## ZrTi4VN6 (space group P3m1)
PBEsol results
formation energy per atom: -1.77 eV atom⁻¹

## BaCaCuAg (space group Amm2)
WC results
remark: doubtful: it includes the strain energy of another functional's geometry
formation energy per atom: -0.13 eV atom⁻¹

## W$_7$Ir (space group Pm-3)
PBEsol results
formation energy per atom: 0.01 eV atom⁻¹

## TaAu$_3$ (space group P-6m2)
LDA results
remark: doubtful: it includes the strain energy of another functional's geometry
formation energy per atom: -0.01 eV atom⁻¹